Q: What does LAK ΔSCF on r2SCAN geometries give for a Zn atom (with a share of the trapped electrons; neighbours O at 1.91 and 1.98 Å; nearest metal Zn at 2.46 Å; 1.92 Å from the defect) at an O vacancy holding one H (charge -1; as H on metal; the missing O was bonded to 5 Zn; nearest metals Zn at 1.8 Å, Zn at 1.9 Å, Zn at 2.1 Å, Zn at 2.2 Å and Zn at 2.3 Å) in amorphous In-Zn oxide (In:Zn = 1:2) (remark: not checked against measurements; a learned potential made the glass; it may ionize in a larger cell; metals trap two of the electrons, and in HSE06 such forms are almost never as stable as charge +1; without the cell's charged background, about 0.2 eV higher per unit of positive charge)?
A: The Zn 2p core-level binding energy shift relative to the Zn average in the defect-free film is -0.31 eV.

Task: estimate the LAK ΔSCF on r2SCAN geometries result for the metal atom (of those within 4 Å) whose 1s level changes most at an O vacancy (charge +2) in amorphous mixed oxide of indium, gallium and zinc in the atomic proportions 1:3:2 (remark: not checked against measurements; a learned potential made the glass; without the cell's charged background, about 0.2 eV higher per unit of positive charge; some sites include a lasting rearrangement of the glass).
Answer: Zn 2p BE shift vs. the defect-free film's Zn mean (average of 13 Zn sites) 0.30 eV, lowest Zn 2p binding energy shift among 13 Zn sites with respect to the Zn average in the defect-free film -0.62 eV, Zn 2p binding energy minus its mean over Zn atoms in the defect-free film, highest of 13 sites where the atom in question is Zn 1.25 eV, avg. ΔBE(Zn 2p) (4 sites bonded to 3 O, vs. mean Zn BE of the defect-free film) 0.75 eV and avg. ΔBE(Zn 2p) (7 sites bonded to 4 O, vs. mean Zn BE of the defect-free film) 0.02 eV

Q: What does HSE06 ΔSCF on r2SCAN geometries give for a Zn atom (neighbours O at 1.87, 1.89 and 1.90 Å; nearest metal Zn at 2.72 Å; 3.52 Å from the defect) at interstitial H (charge +1; as a hydroxyl; nearest metals Zn at 2.3 Å, Zn at 2.5 Å, In at 2.6 Å, In at 2.9 Å and Zn at 2.9 Å) in amorphous In-Zn oxide (In:Zn = 1:3) (remark: not checked against measurements; a learned potential made the glass; includes a lasting rearrangement of the glass; without the cell's charged background, about 0.2 eV higher per unit of positive charge)?
A: The Zn 2p core-level binding energy shift relative to the Zn average in the defect-free film is 0.67 eV.

Q: What does HSE06 ΔSCF on r2SCAN geometries give for a Zn atom (neighbours O at 1.92, 1.97, 1.97 and 2.12 Å; nearest metal Ga at 2.79 Å) in amorphous gallium-zinc oxide (1:2 Ga:Zn) (quenched sample no. 6, free of defects) (remark: not checked against measurements; a learned potential made the glass)?
A: The Zn 2p core-level binding energy shift relative to the Zn average in the defect-free film is -0.09 eV.

Task: estimate the HSE06 ΔSCF on r2SCAN geometries result for a Zn atom (neighbours O at 1.98, 2.16, 2.17, 2.25 and 2.37 Å; H at 1.74 Å; nearest metal Zn at 2.48 Å; 1.74 Å from the defect) at an O vacancy holding one H (charge +1; as H on metal; the missing O was bonded to 1 In, 1 Ga and 2 Zn; nearest metals Zn at 1.8 Å, Zn at 1.9 Å, In at 2.2 Å, Ga at 2.3 Å and Zn at 3.4 Å) in amorphous mixed oxide of indium, gallium and zinc in the atomic proportions 2:1:3 (remark: not checked against measurements; a learned potential made the glass; without the cell's charged background, about 0.2 eV higher per unit of positive charge).
Answer: Zn 2p core-level binding energy shift relative to the Zn average in the defect-free film 0.13 eV

Q: What does r2SCAN ΔSCF give for a Zn atom (neighbours O at 1.94, 1.96, 1.99 and 2.01 Å; nearest metal Zn at 3.01 Å) in amorphous Ga-Zn oxide (Ga:Zn = 2:1) (defect-free, quenched sample 4) (remark: not checked against measurements; a learned potential made the glass)?
A: The Zn 2p core-level binding energy shift relative to the Zn average in the defect-free film is -0.30 eV.

Task: estimate the r2SCAN ΔSCF result for a Zn atom (with a share of the trapped electrons; neighbours O at 1.95, 1.98 and 2.13 Å; nearest metal Zn at 2.42 Å; 4.72 Å from the defect) at interstitial H (charge -1; as a hydroxyl; nearest metals Zn at 2.6 Å, Zn at 2.7 Å, Zn at 2.9 Å, Ga at 3.0 Å and In at 3.2 Å) in amorphous In-Ga-Zn oxide (In:Ga:Zn = 1:3:6) (remark: not checked against measurements; a learned potential made the glass; it may ionize in a larger cell; metals trap two of the electrons, and in HSE06 such forms are almost never as stable as charge +1; without the cell's charged background, about 0.2 eV higher per unit of positive charge).
Answer: Zn 2p core-level binding energy shift relative to the Zn average in the defect-free film -0.58 eV

Q: What does r2SCAN ΔSCF give for a Zn atom (neighbours O at 1.94, 2.03 and 2.05 Å; H at 1.64 Å; nearest metal Ga at 3.15 Å; 1.64 Å from the defect) at interstitial H (charge -1; as H on metal; nearest metals Zn at 1.6 Å, Ga at 1.9 Å, Ga at 3.0 Å, Ga at 3.1 Å and Ga at 3.2 Å) in amorphous mixed oxide of indium, gallium and zinc in the atomic proportions 1:2:1 (remark: not checked against measurements; a learned potential made the glass; usually not the lowest form at this charge; without the cell's charged background, about 0.2 eV higher per unit of positive charge)?
A: The Zn 2p core-level binding energy shift relative to the Zn average in the defect-free film is -0.11 eV.

Q: What does LAK ΔSCF on r2SCAN geometries give for a Zn atom (with a share of the trapped electrons; neighbours O at 2.01 and 2.04 Å; H at 1.77 Å; nearest metal Ga at 2.41 Å; 1.25 Å from the defect) at an O vacancy with one H 2.3 Å away (charge -1; as H on metal; the missing O was bonded to 1 Ga and 3 Zn; the metals nearest to the vacant site are Zn at 1.3 Å, Ga at 1.5 Å, Zn at 2.0 Å, Zn at 2.4 Å and Zn at 3.5 Å) in amorphous Ga-Zn oxide (Ga:Zn = 1:5) (remark: not checked against measurements; a learned potential made the glass; metals trap two of the electrons, and in HSE06 such forms are almost never as stable as charge +1; without the cell's charged background, about 0.2 eV higher per unit of positive charge)?
A: The Zn 2p core-level binding energy shift relative to the Zn average in the defect-free film is 0.20 eV.

Task: estimate the HSE06 ΔSCF on r2SCAN geometries result for a Zn atom (with a share of the trapped electrons; neighbours O at 1.91, 1.97 and 2.05 Å; nearest metal In at 2.52 Å; 4.36 Å from the defect) at interstitial H (charge -1; as a hydroxyl; nearest metals In at 2.4 Å, In at 2.7 Å, In at 2.7 Å, In at 3.0 Å and Ga at 3.2 Å) in amorphous mixed oxide of indium, gallium and zinc in the atomic proportions 3:1:1 (remark: not checked against measurements; a learned potential made the glass; the structure isn't a minimum in HSE06; it may ionize in a larger cell; metals trap two of the electrons, and in HSE06 such forms are almost never as stable as charge +1; without the cell's charged background, about 0.2 eV higher per unit of positive charge).
Answer: Zn 2p core-level binding energy shift relative to the Zn average in the defect-free film -0.44 eV

Task: estimate the LAK ΔSCF on r2SCAN geometries result for a Zn atom (with a share of the trapped electrons; neighbours O at 1.98, 2.08 and 2.16 Å; nearest metal Zn at 2.58 Å; 1.58 Å from the defect) at an O vacancy with one H 2.2 Å away (charge -1; as H on metal; the missing O was bonded to 4 Zn; the metals nearest to the vacant site are Zn at 1.6 Å, Zn at 1.6 Å, Zn at 1.9 Å, Zn at 2.3 Å and Zn at 3.4 Å) in amorphous indium-zinc oxide (1:5 In:Zn) (remark: not checked against measurements; a learned potential made the glass; it may ionize in a larger cell; metals trap two of the electrons, and in HSE06 such forms are almost never as stable as charge +1; without the cell's charged background, about 0.2 eV higher per unit of positive charge).
Answer: Zn 2p core-level binding energy shift relative to the Zn average in the defect-free film 0.23 eV

Q: What does HSE06 ΔSCF on r2SCAN geometries give for a Zn atom (neighbours O at 1.98, 1.98 and 1.99 Å; H at 1.59 Å; nearest metal Zn at 2.95 Å; 1.59 Å from the defect) at an O vacancy holding one H (charge -1; as H on metal; the missing O was bonded to 1 Ga and 2 Zn; nearest metals Zn at 1.4 Å, Ga at 1.8 Å, Zn at 2.0 Å, Zn at 3.4 Å and In at 3.6 Å) in amorphous In-Ga-Zn oxide (In:Ga:Zn = 1:1:4) (remark: not checked against measurements; a learned potential made the glass; it may ionize in a larger cell; metals trap two of the electrons, and in HSE06 such forms are almost never as stable as charge +1; without the cell's charged background, about 0.2 eV higher per unit of positive charge)?
A: The Zn 2p core-level binding energy shift relative to the Zn average in the defect-free film is -0.57 eV.

Q: What does r2SCAN ΔSCF give for a vacancy of S next to interstitial H in zinc-blende ZnS (F-43m) (charge +1, atom: Zn with 3 S at 2.25 Å, 2.9 Å from the defect) (remark: such values missed their lab check, which had only other elements)?
A: The Zn 2p binding energy shift with respect to the pristine bulk is 1.03 eV, the Zn 2p initial-state CLS vs. defect-free bulk is 1.01 eV and the final-state contribution to the Zn 2p core-level shift relative to the perfect crystal is 0.02 eV.

Q: What does r2SCAN ΔSCF on HSE06 geometries give for a Zn atom (bonded to 4 O at 1.88 to 2.02 Å; 5.0 Å from the defect's centre; 6.9 Å into the amorphous InGaZn4O7 from the other interface) at N on O's site with added H (charge +6; 4.0 Å into the amorphous InGaZn4O7 from the interface) in a stack of amorphous HfO2 on amorphous InGaZn4O7 (remark: atoms' shifts narrowly missed their lab check; one small model of the interface; includes a wider rearrangement of the stack; an unsure alignment; atoms move off their sites)?
A: The Zn 2p XPS peak shift toward higher binding energy from the average position inside the amorphous InGaZn4O7 before the defect is introduced is 0.04 eV.

Q: What does HSE06 ΔSCF give for a Zn atom (bonded to 4 O at 1.93 to 2.18 Å; 5.1 Å from the defect's centre; 2.1 Å into the amorphous SiO2 from the interface) at an O vacancy with added H (charge +3; 3.0 Å into the amorphous InGaZnO4 from the interface) in a stack of amorphous SiO2 film on amorphous InGaZnO4 (remark: atoms' shifts narrowly missed their lab check; one small model of the interface; includes a wider rearrangement of the stack; an unsure alignment; atoms move off their sites; the passivant doesn't stay bonded at the defect)?
A: The ΔEB(Zn 2p) relative to the same atom in the defect-free system is 2.74 eV.

Q: What does r2SCAN ΔSCF give for a Zn atom (neighbours O at 1.92, 1.99, 2.04 and 2.16 Å; nearest metal In at 2.80 Å) in InGaZnO4 (amorphous, quench rate = 3 K/ps) (quenched sample no. 6, free of defects) (remark: not checked against measurements; a learned potential made the glass)?
A: The Zn 2p core-level binding energy shift relative to the Zn average in the defect-free film is 0.22 eV.

Task: estimate the LAK ΔSCF on r2SCAN geometries result for a Zn atom (neighbours O at 1.94, 1.96, 2.06 and 2.14 Å; nearest metal Zn at 2.86 Å) in amorphous mixed oxide of indium, gallium and zinc in the atomic proportions 1:1:2 (quenched sample no. 7, free of defects) (remark: not checked against measurements; a learned potential made the glass).
Answer: Zn 2p core-level binding energy shift relative to the Zn average in the defect-free film 0.21 eV

Task: estimate the HSE06 ΔSCF on r2SCAN geometries result for a Ga substitutional on Al neighboring a Zn substitutional on Al (Ga_Al–Zn_Al) in wurtzite aluminum nitride (P63mc) (charge -1, atom: Zn with 4 N at 2.01 to 2.03 Å, part of the defect) (remark: such values missed their lab check, which had only other elements).
Answer: Zn 2p core-level shift with respect to Zn_Al in the -1 charge state -0.01 eV

Q: What does HSE06 ΔSCF on r2SCAN geometries give for a Zn atom (neighbours O at 1.92, 2.00 and 2.06 Å; H at 1.59 Å; nearest metal Ga at 2.83 Å; 1.59 Å from the defect) at an O vacancy holding two H (charge 0; as two H on metals; the missing O was bonded to 2 Ga and 1 Zn; nearest metals Ga at 1.8 Å, Ga at 1.9 Å, Zn at 2.4 Å, Zn at 2.6 Å and Ga at 3.4 Å) in amorphous gallium-zinc oxide (1:1 Ga:Zn) (remark: not checked against measurements; a learned potential made the glass; includes a lasting rearrangement of the glass)?
A: The Zn 2p core-level binding energy shift relative to the Zn average in the defect-free film is 0.46 eV.

Task: estimate the LAK ΔSCF on r2SCAN geometries result for a Zn atom (neighbours O at 1.93, 1.93, 2.06 and 2.15 Å; nearest metal Ga at 3.09 Å; 2.27 Å from the defect) at an O vacancy (charge +2; the missing O was bonded to 3 Ga and 1 Zn; nearest metals Zn at 2.3 Å, Ga at 2.4 Å, Ga at 2.5 Å, Ga at 2.6 Å and Ga at 3.2 Å) in amorphous gallium-zinc oxide (5:1 Ga:Zn) (remark: not checked against measurements; a learned potential made the glass; includes a lasting rearrangement of the glass; without the cell's charged background, about 0.2 eV higher per unit of positive charge).
Answer: Zn 2p core-level binding energy shift relative to the Zn average in the defect-free film 0.59 eV

Q: What does PBEsol ΔSCF on r2SCAN geometries give for an In substitutional on Zn neighboring a N substitutional on Se (In_Zn–N_Se) in zinc-blende ZnSe (charge 0, atom: Zn with 1 N at 1.99 Å and 3 Se at 2.51 to 2.54 Å, 2.0 Å from the defect) (remark: such values missed their lab check, which had only other elements)?
A: The Zn 2p binding energy shift with respect to the pristine bulk is -0.24 eV.

Q: What does HSE06 ΔSCF on r2SCAN geometries give for a Zn atom (neighbours O at 1.85, 1.86, 2.13 and 2.15 Å; nearest metal Zn at 2.77 Å; 2.11 Å from the defect) at an O vacancy (charge +2; the missing O was bonded to 1 In and 2 Zn; nearest metals Zn at 2.0 Å, Zn at 2.1 Å, In at 2.2 Å, Zn at 3.4 Å and Zn at 3.6 Å) in amorphous In-Zn oxide (In:Zn = 1:1) (remark: not checked against measurements; a learned potential made the glass; without the cell's charged background, about 0.2 eV higher per unit of positive charge)?
A: The Zn 2p core-level binding energy shift relative to the Zn average in the defect-free film is 0.27 eV.